DFT results

Q: What does DFT (PBEsol) give for the (11$\bar{2}$0) face of hexagonal TaPbSe$_2$ [P$\bar{6}$m2] (d$_{slab}$ = 8.5 Å) (remark: doubtful)?
A: The density of states within about 0.2 eV of the Fermi level is 0.459 states/eV per atom.